First-principles data

When triclinic Li₃Ni₄FeO₈ in P1̄ is calculated with r2SCAN+U, the formation energy is -1.54 eV per atom.